LDA predicts that MoCrPt6 (space group P4/mmm, #123) (remark: doubtful: it includes the strain energy of another functional's geometry) has a ΔE_f of -0.2 eV atom⁻¹. GGA-PBEsol predicts that Y2Mg3Si2 (space group C2/m) has a D(E) averaged from about 0.2 eV below to about 0.2 eV above E_F of 0.520 states/eV per atom, a G_H of 48.05 GPa, a Young's modulus (Voigt–Reuss–Hill average) of 115.6 GPa, a Poisson's ratio (Voigt–Reuss–Hill average) of 0.203, a v_L (polycrystal) of 6.175 km s⁻¹ and an aggregate shear-wave velocity V_S of 3.769 km s⁻¹. WC predicts that Ba5As2OSe (space group P4/mmm, #123) (lattice parameters set to Ba5Sb2OSe values) has a calculated lowest direct bandgap of 0.626 eV. HSE gives Mg6Zn4CdSi (space group Cmmm, #65) a ΔE_f of 0.0 eV atom⁻¹.